Calculated properties

With DFT (r2SCAN), we obtain for tetragonal CoCeGe3 (I4mm) a lowest optical phonon at the zone centre (negative if imaginary) of 104.3 cm⁻¹. With SevenNet-l3i5 (machine-learned potential), we obtain for RhCu2In (P4/mmm) (+1.2% uniaxial strain along [001]) a lowest optical phonon at the zone centre (negative if imaginary) of 105.5 cm⁻¹.